First-principles data

r2SCAN gives tetragonal (P42/nmc) HfO2 with Zr on 25% of the cation sites (stress-free, one quasi-random Hf24Zr8O64 cell) a shortest edge of the pseudocubic cell of 5.067 Å, a middle edge of the pseudocubic cell of 5.067 Å and a longest edge of the pseudocubic cell of 5.207 Å. CCSD(T)//ωB97X-D3(BJ) gives gaseous Mo(PF3) (name: (trifluorophosphine)molybdenum) (remark: not checked against measurements; a ground state's spin is unsure) a vertical ionization energy of 6.83 eV, an adiabatic ionization energy of 6.14 eV, a vertical electron affinity of 1.05 eV, an adiabatic electron affinity of 1.12 eV and an anion vertical detachment energy of 1.22 eV. PBEsol gives the point defect Cl_i in diamond cubic Si [#227] (charge state +1) (remark: from a small supercell, whose images affect the defect strongly) a distance from Cl to Si (the 2 nearest Si) of 2.16 Å and a distance from Cl to Si (the 3rd to 4th nearest Si) of 2.79 Å. HSE06 on r²SCAN+rVV10 geometries predicts that monoclinic Hf0.5Zr0.5O2, space group P21/c, doped with calcium (3.12% of cation sites) and containing 1.56% compensating oxygen vacancies (in-plane cell vectors of the polar phase's (001) plane scaled by +1% biaxial strain, own orientation of lowest energy, one special quasi-random Zr16Hf15CaO63 cell) (remark: not checked against measurements) has an energy relative to the polar Pca21 film of -53.1 meV per formula unit. HISS gives two H at a single O vacancy site in amorphous In Zn oxide with In and Zn in the atomic ratio 2:1 (average over sites) (remark: a learned potential made the glass; not checked against measurements) a transition level below conduction band (+2/0) of -0.66 eV and a transition level below conduction band (+2/0, after any downhill hop at each charge) of -0.62 eV. optB88-vdW//rev-vdW-DF2 gives the reaction Al(CH3CH(CH2)CH3)3Br* → Al(CH3CH(CH2)CH3)2Br* + CH3CH(CH2)CH3* on Al-terminated γ-TiAl(110) (remark: the same calculation in rev-vdW-DF2 missed its lab check; no saddle was found on the path) an energy of the proposed path's top above the adsorbed reactant of 0.43 eV. r²SCAN+rVV10//rev-vdW-DF2 gives the surface reaction Al(N(CH3)2)Cl(ads) → AlCl(ads) + N(CH3)2(ads) on aluminum-terminated Al3Ti(110) (remark: this method puts whole depositions too far uphill) a reaction energy (each species adsorbed separately) of 0.47 eV. PBEsol on rescaled r²SCAN geometries predicts that a free-standing 1.57 nm diameter [110] nanowire of Cu [Fm-3m] (43 atoms per repeat, 300 K, current along the wire) (remark: not checked against measurements) has a ballistic conductance (Fermi level shifted by -0.2 eV) of 27.4 G₀, a ballistic conductance (Fermi level shifted by -0.1 eV) of 27.6 G₀, a ballistic conductance (Fermi level shifted by +0.1 eV) of 29.1 G₀ and a ballistic conductance (Fermi level shifted by +0.2 eV) of 28.6 G₀.